First-principles data

crystal & symmetry & method & electron effective mass [m0] \\
\hline
C10H4Br2N4S4 & P21/c & rVV10 & 1.64 \\